Compound & Functional & Remark & Distance to the nearest Ta atom (at the easiest hop's saddle) [Å] & Height above the clean surface's outermost atom (at the easiest hop's saddle) [Å] & Bader charge (at the easiest hop's saddle) [e] & Magnitude of its Hirshfeld spin moment (at the easiest hop's saddle) [μB] \\
\hline
single Mo adatom on Ta(110) with Ge in a quarter of its top layer & r2SCAN+rVV10 & probably depends on the cell's size; the clean slab's structure differs between functionals; the added element's arrangement is assumed & 2.37 & 1.80 & -0.31 & 1.35 \\